PET-OMAD-S (machine-learned potential) gives a neutral Te vacancy (site 4 of 4) in WMo3Te8 (Imm2) (24-atom cell, from the pure elements) (remark: doubtful: it includes the strain energy of another functional's geometry) an energy of formation of 2.94 eV.
PBE gives a γ-copper(I) bromide(110) slab (F-43m) (t_film = 8.1 Å) a specific surface energy of 0.02 J/m².
r2SCAN+D3(BJ) gives trigonal MoS3SeTa (P3m1) a unit cell dimension a of 3.278 Å and a unit cell dimension c of 12.46 Å.
PBE gives a neutral Ti vacancy defect (v_Ti) in cubic AlMoTi2 (Fm-3m) (pure-element reservoirs, 32-atom supercell) (remark: doubtful: it includes the strain energy of another functional's geometry) an energy of formation of 2.88 eV.
PBE0@PBE gives a monoclinic GeSi2(110) slab (C2/m) (11.1 Å slab, dangling bonds saturated with H) a conduction band minimum below the vacuum level of 3.03 eV.
PBE predicts that S-site F (F_S) (site 1 of 3) in hexagonal HgS (mercury sulfide) (P63mc) (sublattice concentration 1/18) has a calculated electronic gap between occupied and empty levels of 0.000 eV.
PBE predicts that a film with its surfaces parallel to the (11-20) planes of AlAs2B (roughly 9 Å in thickness, a {110} face of the cubic parent, outermost arsenic substituted with antimony) has a conduction band minimum below the vacuum level of 4.32 eV.
r2SCAN predicts that the (010) surface of Al3PAsSb (Cm) (6.1 Å film) has a conduction band minimum below the vacuum level of 5.11 eV.
r2SCAN predicts that Hf substituting for Y (site 3 of 3) in Y3Sc2InN6 (P3m1) (1 in 9) has a substitutional energy of -0.44 eV.
PBE gives the (010) surface of NbAs2 (C2/m) (6.8 Å film) a mean NN distance of 2.570 Å, a z_max − z_min of the slab's atomic positions of 5.206 Å and a separation of the closest pair of atoms of 2.498 Å.
r2SCAN0 predicts that a trirutile Bi2MgO6(100) slab (t_film = 4.9 Å) has an ionization energy of 9.63 eV.
HSE06@PBE gives a corundum-type indium oxide(0001) slab (R-3c) (t_film = 9.8 Å) an ionization energy of 7.62 eV. As measured, In2O3 (Ia-3) has an ionisation energy of 8.15 eV.
SevenNet-0 (machine-learned potential) gives orthorhombic IrNiSi2 (Pmm2) an atomic volume of 12.8 Å³/atom.
PBE+D4 gives the (11-20) surface of GaAlN2 (P3m1) (9.4 Å film) a conduction band minimum below the vacuum level of 3.44 eV.
r2SCAN predicts that a neutral S vacancy defect (v_S) in rhombohedral GeS (germanium monosulfide) (R3m) (Ge-rich limit, 32-atom supercell) (remark: doubtful: it includes the strain energy of another functional's geometry) has an energy of formation of 1.29 eV.
PBEsol predicts that tetragonal Fe2NiRu (P4/mmm) has an atomic volume of 11.6 Å³/atom.